Q: What does r2SCAN linear response give for Li₃Cu₃O₄ (Cmmm)?
A: The magnon bandwidth from linear-response theory is 455 meV, the linear-response Curie–Weiss temperature Θ_CW is -288 K and the magnon velocity from linear response is 158.2 km/s.

Task: estimate the r2SCAN linear response result for Ni₂MnSe₃ (P6̄m2).
Answer: magnon bandwidth from linear-response theory 332 meV, linear-response Curie–Weiss temperature Θ_CW -572 K and magnon velocity from linear response 45.3 km/s

Task: estimate the r2SCAN linear response result for MgVBrCl₃ (P2/m).
Answer: magnon bandwidth from linear-response theory 103 meV, linear-response Curie–Weiss temperature Θ_CW -395 K and magnon velocity from linear response 38.8 km/s

Q: What does r2SCAN linear response give for SrFe₂O₄ (R32)?
A: The magnon bandwidth from linear-response theory is 193 meV, the linear-response Curie–Weiss temperature Θ_CW is -1615 K and the magnon velocity from linear response is 68.5 km/s.